First-principles data

With HSE06, we obtain for Pm2SiO4Se (space group #57) (remark: 4f levels left out) a theoretical band gap of 3.6 eV.

With PBEsol, we obtain for Sr2SnBi2 intermetallic (space group #71) a net magnetic moment of 0.0 μB/atom.

With r²SCAN, Reuss's bound at 300 K, we obtain for Ba3Nb16O23 (space group Cmmm) a Reuss bulk modulus at 300 K by r2SCAN of 183.9 GPa.

Calculations on B3 BeTe (temperature: 300) with HSE06 yield a lattice thermal conductivity in its best direction at 300 K by the Boltzmann equation in HSE06 of 87.15 W/(m K), a mean lattice thermal conductivity with one isotope of each element at 300 K by the Boltzmann equation in HSE06 of 189.26 W/(m K), a share of the heat-carrying phonons' scattering that is by four-phonon collisions at 300 K by the Boltzmann equation in HSE06 of 10.4 %, a free path beyond which half of the heat is carried at 300 K by the Boltzmann equation in HSE06 of 186.2 nm, a lattice thermal conductivity along a at 300 K by the Boltzmann equation in HSE06 of 87.15 W/(m K) and a lattice thermal conductivity along b at 300 K by the Boltzmann equation in HSE06 of 87.15 W/(m K).

With r²SCAN+rVV10, we obtain for Li2Pt2Sn intermetallic (space group #2) a spin polarisation of the current, negative for the minority spin of 0.00 %, a root-mean-square Fermi velocity of 6.33 10⁵ m/s, a lowest plasma frequency of any direction of 2.83 eV, a resistivity times mean free path of 20.5 10⁻¹⁶ Ω m², a resistivity times mean free path, along the best axis of 15.7 10⁻¹⁶ Ω m² and a resistivity times mean free path, along the worst axis of 35.9 10⁻¹⁶ Ω m².

Calculations on the (01-12) surface plane of Ti5Si2N3 (space group #166) with r²SCAN yield a surface energy of 1.6 J/m2.

Calculations on the thulium chromium oxide TmCrO3 (space group #62) with r²SCAN+U (remark: without scattering by spins) yield a lattice thermal conductivity along a at 300 K by the Boltzmann equation in r2SCAN+U of 9.29 W/(m K), a lattice thermal conductivity along b at 300 K by the Boltzmann equation in r2SCAN+U of 7.82 W/(m K), a lattice thermal conductivity along c at 300 K by the Boltzmann equation in r2SCAN+U of 8.38 W/(m K), a lattice thermal conductivity in its best direction at 300 K by the Boltzmann equation in r2SCAN+U of 9.29 W/(m K) and a mean lattice thermal conductivity with one isotope of each element at 300 K by the Boltzmann equation in r2SCAN+U of 8.53 W/(m K).

Calculations on NdCdAsO (space group #129) with a thermal average over PBEsol's bands (fitted to HSE06's) yield an electrons' conductivity mass on HSE06's bands of 0.260 mₑ.

With an optimally tuned hybrid (PBE-based, with a spin-orbit correction), we obtain for pyrite-type PtP2 (space group #205) a theoretical excess of the least direct gap over the band gap, by the optimally tuned hybrid of 0.48 eV.

Calculations on the lithium gallium sulfide LiGaS2 (space group #33) with HSE06 with spin-orbit coupling where it matters, at 300 K yield a density-of-states mass of the holes in HSE06 of 1.17 mₑ.

Calculations on the (10-17) surface plane of NiGeO3 (space group #148) with r²SCAN+U yield a surface energy of 1.3 J/m2.

Calculations on TmMgGa intermetallic (space group #189) with r²SCAN yield a density of 6.76 g/cm³, an energy above competing phases of -41 meV/atom and a states at Fermi level of 0.11 per eV per atom.

With r²SCAN, we obtain for SiO2 (space group #122) a density of 2.23 g/cm³, an energy above competing phases of 6 meV/atom and a cohesive energy of 6.47 eV/atom. Measurements on SiO2 (hexagonal quartz-like) find a density of 2.65 g/cm³. Measurements on SiO2 (α-quartz, P3121) find a cohesive energy of 6.41 eV per atom.

With r²SCAN+rVV10, we obtain for the thallium sulfide Tl3S2 (space group #4) a volume of 29 Å³/atom.

Calculations on the barium molybdenum nitride Ba3MoN3 (space group #176) with r²SCAN yield a formation energy of -0.9 eV/atom.

With full matrix elements in PBEsol, on HSE06's bands, we obtain for the indium aluminum oxide InAlO3 (space group #194) a hole mobility from full matrix elements of 9.7 cm²/(V s).

With Meep, on r²SCAN with the gap of HSE06, we obtain for NaSnF5 (space group C2/c) a wire-grid extinction ratio at 193 nm of 0.0 dB and a wire-grid transmittance at 193 nm of 97 %.

With Boltzmann equation in r²SCAN, we obtain for cubic perovskite RbZnF3 (space group #221) (temperature: 300) a mean lattice thermal conductivity at 300 K by the Boltzmann equation in r2SCAN of 3.63 W/(m K), a lattice thermal conductivity in its worst direction at 300 K by the Boltzmann equation in r2SCAN of 3.63 W/(m K), a ratio of the best direction's lattice thermal conductivity to the worst's at 300 K by the Boltzmann equation in r2SCAN of 1.00, a mean width of the phonons, as a share of their frequency, in r2SCAN at 300 K of 4.2 % and a share of the lattice thermal conductivity that is tunnelling between modes in r2SCAN at 300 K of 8.10 %.

With r²SCAN, we obtain for YFeCo intermetallic (space group #74) a shear modulus of 49 GPa and a Young's modulus of 126 GPa.

With HSEsol, we obtain for α-NaFeO2-type SrHfN2 (space group R-3m) a theoretical band gap of 1.1 eV.

Calculations on the manganese gallium sulfide MnGa2S4 (space group #82) with Boltzmann equation in r²SCAN yield a share of the lattice thermal conductivity that is tunnelling between modes at 300 K by the Boltzmann equation in r2SCAN of 0.62 % and a mean width of the phonons, as a share of their frequency, at 300 K by the Boltzmann equation in r2SCAN of 0.94 %.

With r²SCAN+U, we obtain for NiMnO2F2 (space group Cmmm) a bulk modulus of 179 GPa.

Calculations on the titanium tantalum boride Ti3Ta2B6 (space group #65) with PBEsol yield a resistivity at 300 K of a square wire 8 nm wide, with spin-orbit coupling of 16.6 μΩ cm.

Calculations on the (010) surface plane of beta-Li3AsO4 with r²SCAN yield an ionization energy of 6.6 eV.